Calculated properties

Hf on Al's site next to a vacancy of O in α-Al2O3 in R-3c (charge -2, spin 1/2, about C1 symmetry, nucleus: Al with 5 O at 1.85 to 2.13 Å, 2.59 Å from the atom with the most spin) was studied in PBEsol on HSE06 geometries, where its aluminum-27 nuclear quadrupole coupling eQV_zz/h equals -15.2 MHz and its Voronoi spin population of the atom equals 0.064 electrons.

Within LDA + Kubo-Greenwood on PBEsol geometries, a-Ta₆₀C₁₅N₂₅ (liquid-quenched, without atomic vibrations) (remark: the same calculation in r2SCAN missed its lab check on glasses; a learned potential made the glass) is found to have a resistivity at 0 K of 213 μΩ·cm.

Within PBEsol on HSE06 geometries, N on O's site next to interstitial F in monoclinic ZrO2 in P21/c (charge -1, spin 1/2, on the O site with 3 Zr at a mean 2.09 Å, about C1 symmetry, nucleus: Zr with 6 O at 2.08 to 2.32 Å, 1 N at 2.12 Å and 1 F at 2.28 Å, 2.12 Å from the atom with the most spin) (remark: this charge is never the stable one) is found to have a Voronoi spin population of the atom of 0.009 electrons.

La(Hf)-Hᵢ in HfZrO₄ (HZO) in Pc (polar orthorhombic phase, Hf and Zr in alternate (001) planes, charge +1, spin 1/2, about C1 symmetry, nucleus: Zr with 7 O at 2.02 to 2.30 Å, 4.01 Å from the atom with the most spin) was studied in r2SCAN on HSE06 geometries (remark: a lower, rearranged state exists; the isotropic part lacks core polarization; in a test radical the isotropic part was over 25% off the all-electron value), where its b(⁹¹Zr) (axial hf coupling, A∥ = a + 2b) equals -5.73 MHz.

C(O) in rutile tin dioxide in P4₂/mnm (magnetic moment 0 μB in charge state +4 and 1 μB in charge state +3, metastable configuration in charge states +4 and +3) was studied in r2SCAN + one-dimensional multiphonon theory with HSE06 coupling (remark: it has rearranged away from the named sites; one charge is never the lowest (negative U); the same atoms are lower as another defect; from an extrapolated curve; such values missed their lab check badly, and real capture can be far faster), where its electron capture cross section by direct multiphonon emission at 300 K for the defect in charge state +4 equals 4.3e-14 cm².

The band of the antisymmetric N-C stretch of CH3 bonded to N (2 modes per cell) at the reacting site before the step N-Hf(NH2)(NMe2)2* + NH3 → N-Hf(NH2)2(NMe2)* + HNMe2 (earlier: Hf(NMe2)4 binds at N-H and loses NMe2 as HNMe2, then NH3 replaces the grafted group's NMe2 with NH2, releasing HNMe2) on β-Si3N4(0001) with 6.0 NH2 and 6.0 NH per nm² (1.5 nm² cell) was studied in rev-vdW-DF2 (remark: not checked against measurements), where its infrared intensity per cell for polarization perpendicular to the surface equals 10 km/mol.

The reaction GaBr2* + F* + HBr(g) → GaBr3* + HF(g) at a top Ga atom (originally bonded to 3 N and 3 F) on GaN(0001) at θ(F) = 0.75 ML with respect to top-layer Ga (surface area of 1.40 nm² per cell) was studied in RPBE//r2SCAN+rVV10 (remark: not checked against measurements; a state may be metastable; the polar slab has an unscreened field), where its ligand-uptake reaction energy equals -0.27 eV.

SiH3 adsorbed on Si-terminated CoSi2(111) precovered with 9.0 Cl per nm² (1.12 nm² cell) was studied in RPBE//rev-vdW-DF2 (remark: the same calculation in rev-vdW-DF2 missed its lab check on clean surfaces; the layer rearranges into a higher form than its reference, and a lower one may exist; may include a further rebuilding of the surface), where its formation energy relative to SiH₄(g) and H₂(g) equals 1.84 eV and its ΔΔE_ads vs. clean surface (positive = weaker binding) equals 2.30 eV.